Simulation summary

hexagonal Ge5Sn [P-62m] | PBE+rVV10L (remark: doubtful: it includes the strain energy of another functional's geometry) | formation energy per atom: 0.04 eV per atom
RuCo4Si10 [R-3m] | PET-OMat-S (machine-learned potential) | formation energy per atom: -0.41 eV per atom